Simulation summary

- Ti2VC3 (Immm): r2SCAN meta-GGA volume 10 Å^3/atom
- Sc3SbTe (Pnma): DFT (PBEsol) volume 23 Å^3/atom
- Tl3ReO5 (P21): r2SCAN meta-GGA volume 22 Å^3/atom
- ThTaN3 (R3m): r2SCAN meta-GGA volume 14 Å^3/atom
- Ti3WP2O12 (R-3c): HSE06 hybrid DFT volume 15 Å^3/atom
- palladium dioxide (P-3m1): r²SCAN+rVV10 volume 11 Å^3/atom
- Pb4TiO6 (Cc): r2SCAN meta-GGA volume 19 Å^3/atom
- Se2S (C2): r²SCAN+rVV10 volume 26 Å^3/atom